Calculated properties

formula & space group & system & theory & result \\
\hline
CsLaO2 & R3m & - & PBEsol & lowest optical phonon at the zone centre (negative if imaginary) 43.53 cm⁻¹; mean electronic relative permittivity 4.234; mean lattice thermal conductivity at 300 K 3.844 W/(m K); lattice thermal conductivity across the c axis at 300 K 4.529 W/(m K); lattice thermal conductivity along the c axis at 300 K 2.474 W/(m K); mean lattice thermal conductivity at 300 K with a single isotope of each element 3.844 W/(m K) \\
ordered Mg$_{0.75}$Hg$_{0.25}$Te & P$\bar{4}$3m, No. 215 & +3% strain along [001], no Poisson relaxation & PBEsol & lowest optical phonon at the zone centre (negative if imaginary) 33.45 cm⁻¹ \\